When a surface Mo atom (bonded to 10 Mo, and to B of the adsorbate; level with the adsorbate-free surface's top heavy atom; one of 2 alike) beside reacted BCl3 (split into BCl (on Mo) and 2 × Cl (on Mo)) on clean (110) surface of molybdenum (areal coverage of 0.89 per square nanometer) is calculated with r²SCAN+rVV10 (remark: other products may be lower), the length of the shortest molybdenum–molybdenum bond is 2.63 angstrom, the maximum Mo–Mo bond length is 3.24 angstrom and the r(Mo_surf–B_ads) is 2.19 angstrom.